Relaxed structures from a DFT study of a Ge dangling bond (backed by three Ge) near the interface of SiO2 on Ge(001)

They can include metastable forms and reference structures, such as a clean host or a free molecule. Learned potentials proposed many of the starting structures, and made any amorphous part.

A reaction's end (Ge96H6NO71Si30, net moment 1 μB), relaxed in r2SCAN:
204
Lattice="11.3532 0 0 0 11.3532 0 -0.0758 -0.4005 28.642" pbc="T T T"
O 11.311 5.695 0.367
O 5.622 11.218 0.354
Ge 9.816 10.1 0.664
Ge 6.913 6.857 0.775
Ge 10.253 4.376 0.903
Ge 6.686 1.107 1.034
Ge 3.628 3.689 1.026
Ge 4.492 10.046 1.038
Ge 1.982 1.846 1.082
Ge 1.116 6.784 1.148
Ge 8.407 5.471 2.151
Ge 11.159 8.57 2.164
Ge 0.041 2.733 2.293
Ge 5.447 2.728 2.34
Ge 5.635 8.33 2.295
Ge 8.415 11.266 2.276
Ge 2.69 5.456 2.421
Ge 2.837 11.295 2.355
Ge 9.876 1.329 3.648
Ge 7.001 4.115 3.646
Ge 9.793 7.022 3.579
Ge 1.315 9.844 3.639
Ge 4.17 6.941 3.692
Ge 7.067 9.77 3.708
Ge 4.204 1.275 3.86
Ge 1.303 4.11 3.874
Ge 8.435 2.722 5.077
Ge 5.614 5.545 5.1
Ge 11.199 5.616 5.098
Ge 2.728 8.396 5.063
Ge 8.45 8.367 5.124
Ge 11.275 11.251 5.089
Ge 2.757 2.694 5.229
Ge 5.643 11.182 5.161
Ge 7.051 1.291 6.533
Ge 9.81 4.175 6.515
Ge 1.314 6.993 6.514
Ge 7.007 6.969 6.529
Ge 4.15 9.788 6.52
Ge 9.864 9.815 6.514
Ge 1.308 1.283 6.571
Ge 4.2 4.146 6.556
Ge 11.245 2.748 7.923
Ge 2.749 5.568 7.932
Ge 5.574 8.377 7.929
Ge 11.267 8.408 7.948
Ge 8.448 11.226 7.947
Ge 5.617 2.712 7.951
Ge 8.41 5.565 7.963
Ge 2.739 11.213 7.951
Ge 4.179 1.282 9.347
Ge 9.846 1.326 9.339
Ge 6.992 9.802 9.339
Ge 1.333 4.139 9.352
Ge 7.011 4.142 9.381
Ge 4.165 6.978 9.359
Ge 9.844 6.985 9.372
Ge 1.311 9.823 9.374
Ge 5.583 -0.141 10.774
Ge 11.245 -0.075 10.766
Ge 2.759 2.7 10.763
Ge 8.435 2.718 10.772
Ge 5.575 5.555 10.784
Ge 11.276 5.559 10.775
Ge 2.743 8.407 10.751
Ge 8.41 8.414 10.781
Ge 1.331 1.303 12.197
Ge 7.031 1.268 12.164
Ge 4.179 4.104 12.189
Ge 9.881 4.103 12.186
Ge 1.361 6.988 12.164
Ge 6.986 6.992 12.201
Ge 4.127 9.818 12.193
Ge 9.79 9.899 12.177
Ge 11.263 8.477 13.481
Ge 2.701 -0.134 13.647
Ge 5.613 2.65 13.582
Ge 2.744 5.525 13.59
Ge 8.411 5.507 13.556
Ge 5.515 8.401 13.617
Ge 8.392 -0.07 13.702
Ge -0.026 2.742 13.653
Ge 9.819 7.05 14.804
Ge 4.111 1.323 15.02
Ge 7.072 4.027 14.986
Ge 4.176 6.919 15.039
Ge 6.826 9.873 15.043
Ge 9.903 1.34 15.099
Ge 1.211 4.331 15.084
Ge 1.32 9.749 15.071
Ge 8.526 8.589 16.173
Ge 2.98 3.11 16.271
Ge 5.52 5.304 16.313
Ge 2.349 7.896 16.311
Ge 8.835 3.09 16.398
Ge 10.986 10.939 16.445
Ge 5.472 -0.038 16.541
H 9.87 4.202 16.544
Ge 0.076 6.916 16.597
O 9.517 9.976 16.609
O 4.209 4.248 16.882
H 11.094 8.293 17.247
O 6.626 1.087 17.267
O 6.545 5.709 17.721
O 8.216 7.805 17.724
O 2.477 2.352 17.809
O 10.735 5.866 17.858
O 4.634 10.525 17.897
N 2.779 8.448 18.021
O 8.442 2.688 18.092
O 0.04 -0.169 18.17
O 5.611 8.021 18.177
H 2.163 9.196 18.327
Si 6.941 7.117 18.437
Si 7.077 1.958 18.56
O 1.346 4.524 18.746
H 2.648 7.668 18.658
Si 5.159 9.378 18.934
O 5.956 3.041 18.952
Si 2.275 3.269 19.121
Si 0.155 5.495 19.215
O 9.029 10.657 19.316
Si 10.621 10.721 19.523
O 6.548 9.927 19.559
O 3.628 3.914 19.689
O 7.251 1.078 19.895
O 0.805 6.837 19.869
O 11.057 9.218 19.934
O 7.347 6.999 20.024
Si 5.148 3.75 20.132
Si 7.668 10.893 20.136
O 10.5 4.754 20.205
O 4.259 9.029 20.222
O 1.641 2.404 20.33
O 5.656 5.229 20.457
O 10.961 0.382 20.735
Si 0.522 8.146 20.782
Si 6.948 5.882 21.14
O 9.529 2.556 21.293
O 8.123 4.787 21.291
O 1.901 8.858 21.251
Si 9.601 4.169 21.396
Si 3.443 8.405 21.448
O 3.406 6.771 21.47
O 5.215 2.967 21.551
O 7.862 10.628 21.715
O 1.718 4.537 21.847
Si 10.495 1.396 21.9
Si 1.661 2.888 21.88
O 11.123 7.622 22.12
Si 2.727 5.674 22.47
O 0.411 2.146 22.567
O 6.546 6.395 22.639
O 2.952 2.411 22.712
O 10.333 4.551 22.793
O 4.084 8.995 22.807
Si 4.323 3.251 22.876
Si 8.205 0.015 23.111
O 9.724 0.56 23.054
O 3.941 4.814 23.124
O 7.222 1.275 23.359
O 1.84 6.556 23.503
O 4.898 0.106 23.559
Si 0.438 7.382 23.584
Si 4.337 10.018 24.031
O 5.15 2.695 24.126
Si 5.848 1.245 24.204
Si 9.954 5.153 24.236
O 8.374 5.384 24.175
Si 7.073 6.311 24.182
O 0.7 8.849 24.202
O 7.956 10.325 24.316
O 10.756 6.535 24.481
O 7.497 7.795 24.615
O 2.915 10.285 24.746
O 5.484 9.415 25.011
Si 7.09 9.253 25.156
Si 1.624 9.52 25.333
O 6.129 5.671 25.359
O 10.25 4.151 25.472
O 6.139 0.978 25.781
O 8.315 2.44 26.057
O 0.722 10.545 26.216
O 2.18 8.314 26.26
Si 9.204 3.681 26.615
H 9.67 7.921 26.647
Si 6.898 2.033 26.749
O 7.557 9.341 26.712
O 6.013 3.407 26.847
Si 6.525 4.951 26.78
O 8.155 4.898 26.953
Si 8.667 8.507 27.562
Si 0.775 10.849 27.812
Si 2.423 8.348 27.85
O 9.922 3.21 27.974
O 1.648 0.834 28.056
O 5.91 5.738 28.067
O 7.232 1.437 28.198
H 3.898 3.649 28.233
O 3.929 8.806 28.194
O 2.061 6.905 28.44
O 8.029 7.401 28.529
O 1.441 9.502 28.485
O 10.727 -0.321 28.591

A reaction's end (Ge96H6NO71Si30, net moment 1 μB), relaxed in r2SCAN:
204
Lattice="11.3532 0 0 0 11.3532 0 -0.0758 -0.4005 28.642" pbc="T T T"
O 0.002 5.722 0.35
O 5.655 11.255 0.354
Ge 9.832 10.138 0.671
Ge 6.968 6.892 0.791
Ge 10.293 4.407 0.89
Ge 3.656 3.725 1.029
Ge 4.525 10.082 1.037
Ge 6.713 1.14 1.054
Ge 2.015 1.88 1.089
Ge 1.147 6.817 1.147
Ge 8.448 5.491 2.155
Ge 11.184 8.601 2.16
Ge 0.071 2.764 2.292
Ge 5.473 2.764 2.348
Ge 5.675 8.368 2.293
Ge 8.445 11.303 2.292
Ge 2.868 -0.028 2.356
Ge 2.721 5.492 2.426
Ge 9.827 7.048 3.583
Ge 1.344 9.876 3.635
Ge 9.911 1.363 3.659
Ge 7.035 4.144 3.652
Ge 4.208 6.975 3.693
Ge 7.101 9.8 3.721
Ge 4.234 1.304 3.866
Ge 1.334 4.141 3.878
Ge 8.458 2.745 5.081
Ge 5.641 5.568 5.101
Ge 11.228 5.642 5.102
Ge 2.751 8.422 5.054
Ge 8.481 8.384 5.132
Ge 11.303 11.272 5.092
Ge 2.782 2.717 5.235
Ge 5.671 11.208 5.166
Ge 7.078 1.315 6.541
Ge 9.835 4.198 6.519
Ge 1.344 7.022 6.516
Ge 7.033 6.986 6.538
Ge 4.169 9.813 6.519
Ge 9.9 9.831 6.522
Ge 1.333 1.302 6.58
Ge 4.229 4.168 6.564
Ge 11.261 2.763 7.926
Ge 2.762 5.583 7.927
Ge 5.582 8.388 7.92
Ge 8.47 11.233 7.939
Ge 5.632 2.722 7.959
Ge 8.43 5.575 7.972
Ge 11.294 8.42 7.964
Ge 2.76 11.229 7.96
Ge 9.867 1.328 9.338
Ge 7 9.815 9.32
Ge 4.188 1.303 9.368
Ge 7.031 4.146 9.394
Ge 1.349 4.157 9.353
Ge 4.18 6.983 9.36
Ge 9.862 6.994 9.386
Ge 1.346 9.834 9.398
Ge 5.594 -0.144 10.763
Ge 11.261 -0.07 10.768
Ge 2.751 2.717 10.772
Ge 8.445 2.697 10.776
Ge 11.278 5.545 10.784
Ge 5.577 5.551 10.781
Ge 2.778 8.403 10.776
Ge 8.385 8.407 10.754
Ge 9.768 9.895 12.132
Ge 1.331 1.319 12.22
Ge 7.016 1.265 12.176
Ge 4.18 4.115 12.206
Ge 9.876 4.084 12.198
Ge 1.358 6.99 12.167
Ge 6.979 6.99 12.201
Ge 4.184 9.809 12.22
Ge 11.209 8.47 13.425
Ge 8.392 5.495 13.518
Ge 2.728 -0.138 13.608
Ge 5.596 2.63 13.59
Ge 2.768 5.553 13.602
Ge 8.367 -0.117 13.681
Ge 11.259 2.674 13.694
Ge 5.562 8.39 13.678
Ge 9.847 6.975 14.776
Ge 4.138 1.253 15.047
Ge 7.04 4.05 14.966
Ge 1.252 9.804 14.96
Ge 1.308 4.189 15.056
Ge 4.166 6.966 15.121
Ge 6.953 9.798 15.144
Ge 9.803 1.272 15.152
Ge 2.089 7.83 16.105
Ge 0.258 6.11 16.188
Ge 3.014 2.997 16.309
Ge 5.475 5.274 16.338
Ge 8.666 8.455 16.259
Ge 8.734 3.051 16.421
Ge 5.471 -0.157 16.549
Ge 10.965 10.891 16.471
H 9.812 4.122 16.604
O 4.189 4.193 16.906
O 9.982 9.472 16.857
O 6.547 0.944 17.424
O 6.476 5.633 17.784
O 10.837 6.112 17.807
O 8.234 7.657 17.77
O 2.428 2.336 17.865
O 4.557 10.353 17.896
N 2.169 8.602 17.95
H 2.768 9.435 17.951
O 8.315 2.691 18.12
O 0.017 -0.089 18.19
O 5.658 8.005 18.21
H 1.23 8.875 18.249
Si 6.939 7.026 18.473
Si 6.992 1.922 18.632
H 2.53 7.95 18.642
O 1.204 4.487 18.765
O 5.83 2.963 19.012
Si 5.222 9.344 18.992
Si 2.207 3.285 19.148
Si 0.112 5.588 19.196
O 9.006 10.627 19.338
Si 10.607 10.742 19.526
O 3.543 4.005 19.671
O 6.501 9.963 19.703
O 0.834 6.86 19.927
O 11.125 9.24 19.885
O 7.272 1.096 19.991
O 10.348 4.939 20.142
O 7.317 6.96 20.069
O 4.121 8.901 20.08
Si 5.045 3.757 20.153
Si 7.683 10.911 20.213
O 1.648 2.412 20.391
O 5.601 5.218 20.48
O 10.922 0.371 20.77
Si 0.51 8.175 20.827
O 9.589 2.611 21.213
Si 6.893 5.849 21.182
O 8.044 4.729 21.33
O 1.887 8.873 21.326
Si 9.567 4.224 21.357
Si 3.43 8.396 21.448
O 3.391 6.772 21.519
O 5.078 2.979 21.573
O 7.905 10.62 21.777
Si 10.479 1.437 21.902
Si 1.639 2.905 21.939
O 1.689 4.553 21.879
O 11.062 7.688 22.141
Si 2.683 5.692 22.517
O 0.382 2.166 22.603
O 10.312 4.606 22.747
O 6.488 6.383 22.667
O 4.185 9.069 22.698
O 2.892 2.439 22.829
Si 4.268 3.279 22.944
O 9.7 0.647 23.078
Si 8.206 0.049 23.163
O 3.886 4.842 23.198
O 7.203 1.298 23.369
O 1.78 6.596 23.512
O 4.882 0.156 23.574
Si 0.377 7.419 23.608
Si 4.353 10.041 23.989
Si 5.839 1.281 24.233
O 5.152 2.737 24.156
Si 9.922 5.161 24.212
O 8.341 5.38 24.157
Si 7.054 6.326 24.2
O 0.639 8.871 24.245
O 7.971 10.363 24.37
O 10.697 6.554 24.48
O 7.501 7.819 24.584
O 2.901 10.248 24.646
O 5.487 9.431 24.976
Si 7.091 9.263 25.166
Si 1.624 9.539 25.329
O 10.243 4.142 25.424
O 6.127 5.71 25.396
O 6.138 1.004 25.802
O 8.326 2.446 26.058
O 0.77 10.601 26.207
O 2.203 8.348 26.257
Si 9.222 3.69 26.602
H 9.702 8.02 26.627
O 7.526 9.325 26.727
Si 6.913 2.054 26.769
Si 6.546 4.974 26.806
O 6.033 3.431 26.86
O 8.178 4.913 26.933
Si 8.686 8.543 27.569
Si 0.799 10.889 27.809
Si 2.45 8.388 27.851
O 9.963 3.244 27.954
O 1.668 0.873 28.06
O 5.949 5.755 28.099
O 7.264 1.463 28.212
H 3.921 3.686 28.234
O 3.954 8.856 28.184
O 2.095 6.944 28.439
O 8.098 7.377 28.496
O 1.459 9.538 28.476
O 10.735 -0.294 28.561

A reaction's end (Ge96H6NO71Si30, net moment 1 μB), relaxed in r2SCAN:
204
Lattice="11.3532 0 0 0 11.3532 0 -0.0758 -0.4005 28.642" pbc="T T T"
O 11.311 5.703 0.369
O 5.622 11.226 0.357
Ge 9.817 10.108 0.666
Ge 6.914 6.865 0.779
Ge 10.254 4.384 0.905
Ge 6.686 1.116 1.038
Ge 3.629 3.697 1.031
Ge 4.492 10.054 1.04
Ge 1.983 1.854 1.084
Ge 1.117 6.793 1.15
Ge 8.408 5.478 2.155
Ge 11.16 8.579 2.166
Ge 0.042 2.741 2.295
Ge 5.448 2.736 2.344
Ge 5.636 8.339 2.297
Ge 8.417 11.274 2.279
Ge 2.692 5.465 2.423
Ge 2.837 11.303 2.358
Ge 9.794 7.031 3.581
Ge 1.316 9.852 3.642
Ge 9.878 1.336 3.651
Ge 7.002 4.122 3.65
Ge 4.172 6.949 3.695
Ge 7.068 9.778 3.71
Ge 4.205 1.283 3.863
Ge 1.305 4.118 3.876
Ge 8.437 2.729 5.08
Ge 5.615 5.553 5.103
Ge 11.201 5.624 5.1
Ge 2.73 8.404 5.066
Ge 8.452 8.374 5.127
Ge 11.277 11.259 5.092
Ge 2.758 2.702 5.232
Ge 5.645 11.19 5.164
Ge 7.053 1.298 6.536
Ge 9.812 4.182 6.517
Ge 1.316 7.001 6.517
Ge 7.01 6.977 6.532
Ge 4.152 9.795 6.523
Ge 9.866 9.823 6.517
Ge 1.31 1.29 6.574
Ge 4.202 4.153 6.559
Ge 11.247 2.756 7.926
Ge 2.75 5.576 7.935
Ge 5.576 8.385 7.931
Ge 8.45 11.233 7.949
Ge 5.619 2.719 7.953
Ge 8.412 5.573 7.966
Ge 11.269 8.416 7.95
Ge 2.741 11.221 7.954
Ge 4.181 1.29 9.35
Ge 9.848 1.334 9.342
Ge 6.994 9.809 9.342
Ge 1.335 4.147 9.354
Ge 7.013 4.149 9.383
Ge 4.167 6.986 9.362
Ge 9.846 6.993 9.375
Ge 1.312 9.831 9.377
Ge 5.584 -0.133 10.776
Ge 11.247 -0.068 10.769
Ge 2.76 2.708 10.766
Ge 8.437 2.725 10.775
Ge 5.576 5.563 10.786
Ge 11.277 5.566 10.778
Ge 2.744 8.414 10.754
Ge 8.411 8.421 10.784
Ge 1.332 1.31 12.199
Ge 7.032 1.276 12.166
Ge 4.18 4.112 12.192
Ge 9.882 4.111 12.189
Ge 1.362 6.996 12.166
Ge 6.987 7 12.203
Ge 4.128 9.826 12.195
Ge 9.79 9.907 12.18
Ge 11.264 8.484 13.484
Ge 5.614 2.656 13.584
Ge 2.744 5.533 13.592
Ge 8.41 5.514 13.558
Ge 5.516 8.408 13.619
Ge 2.701 -0.126 13.651
Ge 8.392 -0.063 13.705
Ge -0.026 2.749 13.655
Ge 9.819 7.057 14.807
Ge 4.112 1.33 15.024
Ge 7.072 4.034 14.989
Ge 4.177 6.926 15.042
Ge 6.825 9.88 15.045
Ge 9.903 1.347 15.101
Ge 1.211 4.338 15.086
Ge 1.32 9.756 15.074
Ge 8.525 8.596 16.176
Ge 2.979 3.118 16.274
Ge 5.519 5.31 16.315
Ge 2.349 7.902 16.311
Ge 8.834 3.096 16.4
Ge 10.984 10.945 16.447
Ge 5.472 -0.032 16.544
H 9.866 4.21 16.547
Ge 0.075 6.923 16.599
O 9.514 9.985 16.612
O 4.207 4.257 16.887
H 11.092 8.299 17.249
O 6.627 1.091 17.271
O 6.545 5.716 17.722
O 8.215 7.813 17.728
O 2.475 2.359 17.811
O 10.734 5.873 17.861
O 4.632 10.531 17.899
N 2.776 8.453 18.022
O 8.442 2.695 18.095
O 0.036 -0.16 18.172
O 5.611 8.028 18.18
H 2.159 9.199 18.329
Si 6.941 7.125 18.439
Si 7.078 1.963 18.563
O 1.348 4.534 18.749
H 2.649 7.673 18.659
Si 5.157 9.385 18.937
O 5.956 3.045 18.955
Si 2.273 3.275 19.123
Si 0.156 5.502 19.218
O 9.028 10.655 19.324
Si 10.62 10.727 19.526
O 6.544 9.937 19.565
O 3.627 3.914 19.695
O 7.256 1.085 19.899
O 0.805 6.844 19.872
O 11.062 9.225 19.936
O 7.346 7.006 20.027
Si 5.149 3.754 20.135
Si 7.667 10.898 20.142
O 10.501 4.759 20.207
O 4.256 9.033 20.223
O 1.635 2.412 20.331
O 5.656 5.235 20.456
O 10.959 0.389 20.738
Si 0.523 8.152 20.786
Si 6.947 5.887 21.141
O 9.529 2.562 21.296
O 8.123 4.793 21.292
O 1.901 8.862 21.259
Si 9.601 4.176 21.398
O 3.407 6.775 21.474
Si 3.444 8.41 21.451
O 5.219 2.975 21.556
O 7.857 10.635 21.722
Si 10.494 1.402 21.903
Si 1.66 2.894 21.881
O 1.716 4.543 21.85
O 11.121 7.628 22.123
Si 2.725 5.68 22.473
O 0.411 2.151 22.57
O 6.543 6.398 22.64
O 2.952 2.416 22.71
O 10.332 4.558 22.795
O 4.088 9 22.808
Si 4.322 3.257 22.879
Si 8.203 0.023 23.117
O 9.722 0.567 23.057
O 3.938 4.82 23.128
O 7.222 1.284 23.365
O 1.839 6.564 23.505
O 4.899 0.112 23.563
Si 0.437 7.389 23.586
Si 4.336 10.024 24.033
O 5.146 2.701 24.131
Si 5.847 1.252 24.209
Si 9.953 5.16 24.238
O 8.373 5.392 24.176
Si 7.071 6.318 24.182
O 0.697 8.855 24.206
O 7.953 10.334 24.323
O 10.756 6.541 24.484
O 7.495 7.803 24.611
O 2.913 10.29 24.743
O 5.482 9.421 25.016
Si 7.088 9.259 25.159
Si 1.622 9.527 25.334
O 6.128 5.679 25.361
O 10.248 4.157 25.473
O 6.137 0.986 25.787
O 8.313 2.448 26.061
O 0.722 10.554 26.218
O 2.18 8.322 26.262
Si 9.203 3.688 26.617
H 9.671 7.929 26.651
O 7.554 9.342 26.716
Si 6.896 2.042 26.753
Si 6.524 4.96 26.782
O 6.011 3.417 26.851
O 8.154 4.907 26.955
Si 8.668 8.514 27.567
Si 0.776 10.857 27.813
Si 2.424 8.357 27.852
O 9.922 3.218 27.976
O 1.649 0.843 28.058
O 5.911 5.749 28.069
O 7.232 1.447 28.202
H 3.899 3.661 28.239
O 3.929 8.814 28.196
O 2.062 6.914 28.442
O 8.034 7.407 28.536
O 1.441 9.511 28.487
O 10.727 -0.312 28.593

A reaction's end (Ge96H6NO71Si30, net moment 1 μB), relaxed in HSE06:
204
Lattice="11.3532 0 0 0 11.3532 0 -0.0758 -0.4005 28.642" pbc="T T T"
O 11.336 5.73 0.371
O 5.646 11.249 0.37
Ge 9.844 10.136 0.662
Ge 6.959 6.89 0.793
Ge 10.287 4.41 0.899
Ge 3.655 3.719 1.033
Ge 4.522 10.075 1.046
Ge 6.703 1.135 1.053
Ge 2.011 1.877 1.089
Ge 1.143 6.817 1.14
Ge 8.442 5.492 2.16
Ge 11.184 8.601 2.159
Ge 0.069 2.764 2.294
Ge 5.671 8.362 2.303
Ge 8.446 11.299 2.281
Ge 2.862 -0.032 2.356
Ge 5.466 2.755 2.357
Ge 2.717 5.492 2.42
Ge 9.822 7.049 3.581
Ge 1.338 9.874 3.637
Ge 9.905 1.361 3.654
Ge 7.029 4.141 3.652
Ge 4.201 6.971 3.696
Ge 7.103 9.798 3.718
Ge 4.225 1.299 3.871
Ge 1.332 4.142 3.877
Ge 8.453 2.742 5.079
Ge 5.634 5.564 5.101
Ge 11.221 5.642 5.098
Ge 2.745 8.42 5.054
Ge 8.478 8.382 5.132
Ge 11.295 11.271 5.09
Ge 2.775 2.716 5.235
Ge 5.668 11.203 5.163
Ge 7.072 1.313 6.538
Ge 9.83 4.196 6.514
Ge 1.337 7.02 6.514
Ge 7.027 6.983 6.535
Ge 4.165 9.81 6.516
Ge 9.895 9.83 6.522
Ge 1.325 1.3 6.578
Ge 4.223 4.165 6.564
Ge 11.252 2.761 7.923
Ge 2.754 5.58 7.924
Ge 5.574 8.383 7.917
Ge 8.462 11.231 7.937
Ge 5.626 2.718 7.957
Ge 8.423 5.571 7.968
Ge 11.288 8.417 7.963
Ge 2.753 11.225 7.955
Ge 9.859 1.325 9.336
Ge 1.341 4.153 9.349
Ge 6.99 9.812 9.317
Ge 4.179 1.298 9.362
Ge 7.024 4.143 9.392
Ge 4.173 6.978 9.357
Ge 9.854 6.99 9.382
Ge 1.338 9.831 9.395
Ge 8.375 8.403 10.748
Ge 5.582 -0.149 10.761
Ge 11.252 -0.075 10.765
Ge 2.742 2.71 10.765
Ge 8.434 2.691 10.774
Ge 5.568 5.545 10.777
Ge 11.268 5.54 10.779
Ge 2.768 8.397 10.771
Ge 9.755 9.889 12.127
Ge 1.323 1.314 12.217
Ge 7.004 1.259 12.173
Ge 4.17 4.106 12.2
Ge 9.866 4.079 12.193
Ge 1.348 6.984 12.162
Ge 6.968 6.988 12.194
Ge 4.168 9.804 12.216
Ge 11.198 8.461 13.418
Ge 8.381 5.491 13.509
Ge 2.714 -0.145 13.61
Ge 5.581 2.622 13.587
Ge 2.752 5.539 13.59
Ge 8.35 -0.129 13.675
Ge 11.247 2.667 13.686
Ge 5.546 8.384 13.669
Ge 9.839 6.967 14.768
Ge 4.126 1.244 15.049
Ge 7.024 4.051 14.955
Ge 1.295 4.18 15.049
Ge 1.229 9.798 14.955
Ge 9.789 1.264 15.136
Ge 4.146 6.953 15.099
Ge 6.931 9.789 15.139
Ge 2.073 7.82 16.085
Ge 0.246 6.097 16.186
Ge 8.648 8.444 16.244
Ge 2.995 2.986 16.309
Ge 5.451 5.27 16.328
Ge 8.722 3.048 16.397
Ge 10.939 10.884 16.464
Ge 5.462 -0.159 16.557
H 9.807 4.118 16.564
O 9.934 9.488 16.84
O 4.176 4.18 16.878
O 6.541 0.933 17.429
O 8.225 7.609 17.734
O 6.421 5.642 17.783
O 10.851 6.088 17.811
O 2.416 2.34 17.868
N 2.202 8.588 17.92
H 2.821 9.405 17.908
O 4.555 10.356 17.906
O 8.304 2.692 18.089
O -0.013 -0.096 18.177
O 5.679 8.036 18.2
H 1.28 8.887 18.239
Si 6.928 7.02 18.461
Si 7.002 1.912 18.627
H 2.56 7.933 18.609
O 1.22 4.489 18.787
O 5.84 2.938 19.033
Si 5.223 9.35 19.002
Si 2.222 3.285 19.157
Si 0.126 5.588 19.204
O 9.008 10.575 19.364
Si 10.606 10.736 19.526
O 3.565 4.004 19.653
O 6.481 9.982 19.735
O 0.839 6.87 19.922
O 11.159 9.253 19.895
O 7.319 1.09 19.977
O 7.304 6.954 20.055
O 4.126 8.872 20.077
Si 5.052 3.741 20.162
O 10.372 4.943 20.16
Si 7.689 10.902 20.225
O 1.685 2.409 20.405
O 5.622 5.191 20.499
O 10.912 0.389 20.75
Si 0.529 8.178 20.832
O 9.597 2.625 21.224
Si 6.906 5.85 21.181
O 8.071 4.752 21.334
O 1.905 8.866 21.337
Si 9.586 4.235 21.37
O 3.402 6.768 21.549
Si 3.444 8.389 21.456
O 5.049 2.966 21.58
O 7.903 10.625 21.789
Si 10.483 1.442 21.896
O 1.711 4.545 21.89
Si 1.654 2.9 21.951
O 11.083 7.691 22.145
Si 2.692 5.686 22.539
O 0.389 2.161 22.596
O 6.506 6.389 22.663
O 4.206 9.078 22.69
O 10.323 4.609 22.763
O 2.887 2.435 22.866
Si 4.263 3.273 22.961
O 9.708 0.647 23.069
Si 8.218 0.05 23.17
O 3.891 4.834 23.221
O 7.215 1.295 23.385
O 1.781 6.583 23.526
O 4.893 0.161 23.578
Si 0.388 7.419 23.614
Si 4.369 10.045 23.983
Si 5.849 1.282 24.239
O 5.164 2.735 24.157
Si 9.929 5.167 24.223
O 8.351 5.389 24.162
Si 7.066 6.334 24.196
O 0.655 8.868 24.25
O 7.992 10.365 24.375
O 10.703 6.561 24.485
O 7.511 7.826 24.573
O 2.917 10.243 24.636
O 5.506 9.438 24.966
Si 7.106 9.266 25.162
Si 1.642 9.543 25.325
O 10.242 4.152 25.437
O 6.138 5.725 25.394
O 6.141 1.014 25.808
O 8.325 2.454 26.074
O 0.792 10.609 26.197
O 2.223 8.359 26.255
Si 9.219 3.698 26.611
H 9.686 7.978 26.638
O 7.539 9.321 26.721
Si 6.908 2.067 26.773
O 6.03 3.444 26.849
Si 6.547 4.983 26.801
O 8.175 4.919 26.936
Si 8.686 8.535 27.573
Si 2.45 8.387 27.849
Si 0.808 10.893 27.799
O 9.952 3.255 27.964
O 1.665 0.879 28.063
O 5.953 5.756 28.097
O 7.236 1.483 28.22
H 3.928 3.674 28.237
O 3.95 8.831 28.209
O 2.067 6.948 28.422
O 10.741 -0.305 28.541
O 8.077 7.406 28.526
O 1.469 9.547 28.467
